{"compound": "BiCdRbF₆", "space_group": "P312, trigonal", "method": "PET-MAD-S 1.6 (machine-learned potential)", "K_0 [GPa]": 25}
{"compound": "BiCa₄S₂I", "space_group": "I4/mmm, tetragonal", "method": "LDA", "K_0 [GPa]": 47}
{"compound": "NiAg₂Sr₂O₂Se₂", "space_group": "I4/mmm, tetragonal", "method": "r2SCAN", "remark": "doubtful", "K_0 [GPa]": 75}
{"compound": "Cd5HgS4Te2", "space_group": "P3m1", "method": "PBEsol", "K_0 [GPa]": 52}
{"compound": "CuPt₂Sc", "space_group": "I4/mmm, tetragonal", "method": "SevenNet-0 (machine-learned potential)", "K_0 [GPa]": 171}
{"compound": "AlAu₂Cd", "space_group": "P4/mmm, tetragonal", "method": "HSE06", "K_0 [GPa]": 110}
{"compound": "Zr₂HfO", "space_group": "Cmmm, orthorhombic", "method": "PBEsol", "K_0 [GPa]": 140}
{"compound": "WTaGeSi₃", "space_group": "P4mm, tetragonal", "method": "PBEsol", "K_0 [GPa]": 202}
{"compound": "MgHgSn2As4", "space_group": "I-4", "method": "PBEsol", "K_0 [GPa]": 53}
{"compound": "Ba2FeH6", "space_group": "Fm-3m", "method": "PET-OMat-S (machine-learned potential)", "K_0 [GPa]": 41}
{"compound": "RuZr₂Ge", "space_group": "P2₁/m, monoclinic", "method": "PBEsol", "K_0 [GPa]": 144}
{"compound": "SnCoLiNaO₄", "space_group": "P2/m, monoclinic", "method": "PBEsol", "K_0 [GPa]": 102}